V0.75Ti2.25O5 (P-1), random alloy by HSE => computed electronic band gap 0.59 eV
YNiC2 (100) surface (#38), top layer Y, then NiC2 by r²SCAN => vacuum work function 3.79 eV
ordered Cd0.2Zn0.8Te0.8Se0.2 (#44), substitutional nitrogen impurity at the selenium site by HSE => charge-state transition level (0/1-) referenced to the VBM 0.04 eV, charge-state transition level (0/1-) under the CBM 1.98 eV
Ba4PtO6 (01-12) surface (#167), top layer half a layer of Ba, then O, from the bulk band edges by HSE (remark: The ionisation energy lies outside the usual range, so it may be wrong) => electron affinity (EA) -1.71 eV
Ho3CrB7 (Cmcm), (100) surface, ending in Ho3CrB7 over Ho3CrB7 by r²SCAN => vacuum work function 3.75 eV
CoRu (Pmma), (001) surface, ending in Co over Ru by r²SCAN => vacuum work function 4.84 eV
TaVW (001) surface (#74), top layer Ta, then 2 W by r²SCAN => vacuum work function 4.26 eV
tetragonal silicon(IV) sulfide, substitutional boron impurity at the silicon site, in the growth limit that most favours this defect by r²SCAN with HSE06 band edges (remark: further charges may be stable) => formation energy (E_F = E_g/2) 0.52 eV
MgNb2O6 (magnesium metaniobate) (#136), (110) face, top layer 2 O, then O by r²SCAN => specific surface energy 0.91 J m⁻²
beta-trisilicon tetranitride, substitutional titanium impurity at the silicon site paired with a substitutional phosphorus impurity at the silicon site by HSE (remark: some electrons of P_Si–Ti_Si(-5) may be the host's own; P_Si–Ti_Si(-5) may not be converged; some electrons of P_Si(-3) may be the host's own) => pairing energy (Fermi energy at the conduction band edge, positive = bound) -1.14 eV
weberite-type Ag2MgInF7 (110) surface, top layer half a layer of F, then F and 2 F, from the bulk band edges by HSE => electron affinity (EA) 4.55 eV
MgGeN2 (magnesium germanium nitride) (#122), antisite magnesium on the germanium sublattice by r²SCAN with HSE06 band edges (remark: further charges may be stable) => no. of unpaired electrons for defect charge -1 1, no. of unpaired electrons for defect charge -2 0.00
Y4GaCBi (110) surface (#63), top layer C, then YBi by r²SCAN => vacuum work function 3.03 eV
LiCuO (I4/mmm), Cl on O's site by r²SCAN with HSE06 band edges => no. of unpaired electrons for defect charge +1 0.00, no. of unpaired electrons for defect charge 0 1, no. of unpaired electrons for defect charge -1 0.00
LuMn4P2 (#136) by r²SCAN => nearest-neighbour Mn–P distance 2.36 Å, nearest-neighbour Lu–P distance 2.84 Å
ZnO (zinc(II) oxide), native zinc interstitial paired with a substitutional nitrogen impurity at the oxygen site by HSE => pairing energy (Fermi energy at mid-gap, positive = bound) 1.48 eV, pairing energy (Fermi energy at the conduction band edge, positive = bound) 1.61 eV, pairing energy (neutral pair from neutral constituents, positive = bound) 2.75 eV